4H-SiC [P63mc], interstitial Au, net spin 0 μB at charge +1 and 1 μB at charge 0, in a metastable form at charge +1
functional: HISS
remark: one charge is never the lowest (negative U); such values missed their lab check
vertical emission energy for radiative electron capture at charge state +1: 0.53 eV
vertical absorption energy for exciting an electron from the defect at charge 0 to the conduction band: 2.14 eV
photon energy of vertical emission on hole capture at charge 0, if radiative: 1.54 eV
vertical photoionization energy for hole emission from charge state +1: 3.15 eV